Calculated properties

Compound & Case & Theory & Remark & Result \\
\hline
rock-salt lead(II) selenide & P-for-Se substitution & HSE06 + a hydrogenic model with r²SCAN's band mass & spin-orbit coupling matters here, and is left out; this method missed its lab check & (0/1-) thermodynamic transition level above the valence band edge 0.00 eV; (0/1-) thermodynamic transition level below the conduction band edge 0.72 eV \\
bare Si(001)-2×1 & band of the scissor of SnH2 bonded to Ge (one mode per cell) at the reacting site after the step SnH4(g) → SnH3* + H* (at neighbouring atoms of two dimers in one row (bare Si and bare Ge)), 2.4 nm² cell & rev-vdW-DF2 & not checked against measurements; the product may have lower forms & per-cell infrared absorption intensity for light polarized normal to the surface 58 km/mol \\